Calculated properties

1. keithconnite (Pd20Te7), cadmium atom occupying a palladium lattice site (site 3 of 4), 1-in-20 replacement: DFT (PBEsol) ΔE_sub 0.1 eV
2. FePSe in P21/c, tellurium atom occupying a phosphorus lattice site, 1-in-12 replacement: DFT (r2SCAN) ΔE_sub 1.2 eV
3. CuRh2O4 in I41/amd, Se substituting for O, 1 in 16: DFT (PBEsol) (remark: doubtful) ΔE_sub 1.8 eV
4. chalcopyrite ZnSiAs2 in I-42d, antimony atom occupying an arsenic lattice site, 1-in-16 replacement: DFT (PBEsol) ΔE_sub 0.7 eV
5. IrRuTaMg in F-43m, aluminum atom occupying a magnesium lattice site, 1-in-8 replacement: DFT (PBEsol) (remark: doubtful) ΔE_sub -0.8 eV
6. Pt6Sr2BSb in R-3m, carbon atom occupying a boron lattice site, 1-in-4 replacement: DFT (r2SCAN) ΔE_sub 1.9 eV
7. VAgSrO4 in P21/m, titanium atom occupying a vanadium lattice site, 1-in-4 replacement: hybrid DFT (HSE06) ΔE_sub 1.0 eV
8. B1 ScS, rhenium atom occupying a scandium lattice site, 1-in-16 replacement: DFT (PBEsol) (remark: doubtful) ΔE_sub 5.1 eV
9. 4H-ZnS in P63mc, Pt substituting for Zn (site 1 of 2), 1 in 16: hybrid DFT (HSE06) (remark: doubtful: it includes the strain energy of another functional's geometry) ΔE_sub 3.2 eV
10. AuMg7 in Fm-3m, cadmium atom occupying a magnesium lattice site (next to 12 Mg), 1-in-56 replacement: rMS-RPBEl ΔE_sub -0.6 eV
11. AlPt3Mg2 in Cmmm, lithium atom occupying a magnesium lattice site (site 3 of 3), 1-in-12 replacement: BEEF-vdW ΔE_sub 0.2 eV
12. y-Y2Si2O7, lutetium atom occupying an yttrium lattice site, 1-in-8 replacement: vdW-DF2 (remark: doubtful: it includes the strain energy of another functional's geometry) ΔE_sub 0.5 eV
13. beta-HgB4O7, silicon atom occupying a boron lattice site (site 2 of 2), 1-in-16 replacement: BLYP (remark: doubtful: it includes the strain energy of another functional's geometry) ΔE_sub 0.2 eV
14. SiC in P3m1, oxygen atom occupying a carbon lattice site (site 1 of 5), 1-in-35 replacement: hybrid DFT (HSE06) ΔE_sub 0.4 eV
15. Ge-III, substitutional nickel (site 1 of 2), 1-in-48 replacement: PET-OMat-S (machine-learned potential) ΔE_sub 1.0 eV
16. CsGeBiBr6 in P312, tellurium atom occupying a bromine lattice site, 1-in-18 replacement: DFT (r2SCAN) (remark: doubtful: it includes the strain energy of another functional's geometry) ΔE_sub 2.2 eV